{"formula": "AlB2-type HfB2", "sg": "P6/mmm", "case": "(0001) surface, slab: large", "xc": "DFT (r2SCAN)", "r²SCAN ΔE_ads(Cl) [eV]": -3.02}
{"formula": "Fe2Co2Al7(11-1) surface", "sg": "#12", "xc": "DFT (r2SCAN)", "r²SCAN ΔE_ads(Cl) [eV]": -1.444}
{"formula": "ZrAl2Si(112) surface", "sg": "#119", "xc": "DFT (r2SCAN)", "r²SCAN ΔE_ads(Cl) [eV]": -2.065}
{"formula": "L21 Co2TiGe(110) surface", "xc": "DFT (r2SCAN)", "r²SCAN ΔE_ads(Cl) [eV]": -2.387}